DFT results

## low-cristobalite SiO2(101) (single-silanol coverage: 4.9 nm⁻²), band of the skeletal bend at CH bonded to two C and Hf (mixed with the skeletal bend at C bonded to three C and Hf; Hf-C stretch of CH bonded to two C and Hf; the 3rd highest in wavenumber of 3 such; one mode per cell) at the reacting site after the step O-H* + Hf(MeCp)2Me(OMe) → O-Hf(MeCp)Me(OMe)* + MeCpH, 1.6 nm² supercell
rev-vdW-DF2 results
remark: not checked against measurements; the product may have lower forms
infrared intensity (per cell, field normal to the surface): 3.1 km/mol